Compound; Symmetry; System; Functional; Remark; Result
Al2AsSb; R3m; Cd substituting for Al (next to 3 As and 1 Sb), 1 in 14; RPBE; doubtful: it includes the strain energy of another functional's geometry; substitution energy E_sub 0.76 eV
Hf1 S4 Sn1; No. 74; (110) face, 5.1 Å film; HSE06@PBE; -; calculated lowest direct band-gap energy E_dir 2.215 eV
C11b Cr2Al; No. 139; (110) face, 8.4 Å film; DFT-PBE; doubtful; electronic DOS in a window of about ±0.2 eV centered on the Fermi energy 0.737 states/eV per atom
ordered ZnSe0.5Te0.5; No. 115; -; DFT-r2SCAN; -; "VRH shear modulus G 27.24 GPa; E_Hill 70.41 GPa; elastic tensor component C11 100.0 GPa; elastic tensor component C12 25.21 GPa; elastic tensor component C13 44.79 GPa; elastic tensor component C33 78.82 GPa"